Simulation summary

The (11-20) face of InGa3BP5 [R3m, #160] (d_slab = 3.8 Å) was studied in HSE06, where its ionization potential equals 5.86 eV. Within HSE06, the (010) surface of MnBiO4 [Cmmm] (13.5 Å film) (remark: doubtful: it includes the strain energy of another functional's geometry) is found to have a surface formation energy of 0.75 J/m2. The Sb_Si defect (site 6 of 14) in ordered Ge0.125Si0.875 [P1, #1] (on 1 of 28 sublattice sites) was studied in HSE06, where its theoretical widest gap in the density of states around E_F equals 0.985 eV and its theoretical ε(lowest unoccupied) − ε(highest occupied) equals 0.000 eV. Within TM, the V_S^0 defect (4-fold site) in Sc3S4 [I4/mmm, #139] (35 atoms per supercell) is found to have an average DOS within approximately ±0.4 eV of the Fermi level of 0.419 states/eV per atom. Within r2SCAN, Mn substituting for Fe in FePt2Ni [P4mm] (1 in 8) (remark: doubtful: the cells may differ in a second way, such as a distortion that only some of them made, so their differences needn't come from the stated change) is found to have an a of 2.761 Å, a lattice constant c of 7.107 Å, an average of the 12 shortest interatomic distances from the doping site of 2.670 Å and a change in average atomic volume of 0.626 %. Hg substituting for In in InGa2Sb3 [C2] (1 in 6) was studied in r2SCAN, where its average DOS within approximately ±0.4 eV of the Fermi level equals 0.354 states/eV per atom. Within r2SCAN, the (010) face of Sr2AgAl [P21/m, #11] (d_slab = 4.7 Å) is found to have a surface formation energy of 0.62 J/m2. The (001) face of VMo2 [I4/mmm, #139] (d_slab = 13.8 Å) was studied in HSE06, where its average DOS within approximately ±0.2 eV of the Fermi level equals 0.850 states/eV per atom. The V_Sb^0 defect in Ba7BiSb2O2 [I4/mmm, #139] (24 atoms per supercell) was studied in optPBE-vdW (remark: doubtful), where its average DOS within approximately ±0.4 eV of the Fermi level equals 0.590 states/eV per atom. The (110) face of Cs2SrSn2S4 [C2/m, #12] (d_slab = 7.9 Å) was studied in PBEsol, where its ionization potential equals 4.25 eV. Within rev-vdW-DF2, the (11-20) face of LaAlSi2 [P-3m1, #164] (d_slab = 8.3 Å) is found to have an average DOS within approximately ±0.2 eV of the Fermi level of 0.391 states/eV per atom. The (10-10) surface of Ti2Co3Ga [P-3m1] (10.6 Å film) was studied in MACE-MPA-0 (machine-learned potential), where its surface formation energy equals 2.18 J/m2. Within r2SCAN+D3(BJ)-ATM, MgRhSi2 [Cmcm, #63] is found to have a theoretical VBM–CBM gap of 0.00 eV. The As_i^0 defect in ordered GaP0.375As0.625 [P2, #3] (32 atoms per supercell) was studied in r2SCAN+D3(BJ), where its theoretical widest gap in the density of states around E_F equals 0.507 eV and its theoretical ε(lowest unoccupied) − ε(highest occupied) equals 0.200 eV. Within r2SCAN+rVV10, the Ni_Cu defect (8-fold site) in Ag5Cu4 [I4/mmm, #139] (x_Ni = 25%) is found to have an average DOS within approximately ±0.4 eV of the Fermi level of 0.390 states/eV per atom. Within MS1, a 2D form of Y2CI2 [P-3m1, #164] (2-layer) is found to have a m_e* of 0.35 m_0. Within r2SCAN, the (100) face of Ba2SnBi2 [P4/mbm, #127] (d_slab = 21.0 Å) is found to have a work function φ of 2.93 eV. Within PBEsol, BeCu2I4 [I-42m, #121] is found to have a theoretical widest gap in the density of states around E_F of 2.280 eV and a theoretical ε(lowest unoccupied) − ε(highest occupied) of 2.280 eV. A neutral Ga-on-Al antisite (site 2 of 2) in InGa2Al5N8 [P-4m2] (32-atom cell) was studied in HSE06, where its theoretical widest gap in the density of states around E_F equals 3.722 eV and its theoretical ε(lowest unoccupied) − ε(highest occupied) equals 3.722 eV. Within PBEsol, Pb3GeSn8S8Te2Se2 [Cm, #8] is found to have a volume of 26.4 A^3/atom. The (010) surface of Cs2TiF4Cl2 [C2/m] (13.7 Å film) was studied in HISS+SOC, where its electron affinity χ equals 3.25 eV. Within r2SCAN, the (100) face of La2Pd4P3 [I-4m2, #119] (d_slab = 6.2 Å) is found to have an average distance from each atom to its closest neighbor of 2.524 Å, a film thickness measured between the outermost atomic centers of 4.498 Å and a smallest interatomic separation of 2.296 Å. The (010) face of Y2CrMoCSi2 [Cm, #8] (d_slab = 7.4 Å) was studied in HSE06, where its theoretical VBM–CBM gap equals 0.00 eV. Within r2SCAN+rVV10, the Pb_Ga defect (site 1 of 2) in InGaAlP3 [Pm, #6] (on 1 of 4 sublattice sites) is found to have an energy of substitution of 2.10 eV. The (10-10) face of Ta2Ni3Ge [P63/mmc, #194] (d_slab = 12.6 Å) was studied in HSE12, where its average DOS within approximately ±0.2 eV of the Fermi level equals 0.710 states/eV per atom. Within PBEsol, ScSnO2 [R-3m, #166] is found to have a theoretical VBM–CBM gap of 0.00 eV. The Y_La defect (12-fold site) in MgLaSn2 [I-42m, #121] (on 1 of 8 sublattice sites) was studied in N12 (remark: doubtful: it includes the strain energy of another functional's geometry), where its energy of substitution equals 0.26 eV. The (110) face of Sc3Zn4Al2 [C2/m, #12] (d_slab = 7.7 Å) was studied in PET-OMat-S (machine-learned potential), where its surface formation energy equals 1.41 J/m2. Within vdW-DF2, Mg3Au2In [Pmc21, #26] is found to have an average DOS within approximately ±0.4 eV of the Fermi level of 0.300 states/eV per atom. The Ga_N^0 defect in Sc3GaN [Pm-3m, #221] (35 atoms per supercell) was studied in r2SCAN+SOC, where its average DOS within approximately ±0.4 eV of the Fermi level equals 0.379 states/eV per atom. Within PBEsol, the (110) face of HfNbTi3C5 [I4mm, #107] (d_slab = 6.6 Å) is found to have a surface formation energy of 1.76 J/m2. Within BLYP, Pt substituting for Co in Heusler FeCo2Ge [Fm-3m] (1 in 16) (remark: doubtful) is found to have a spin polarization around the Fermi energy of -67.81 %.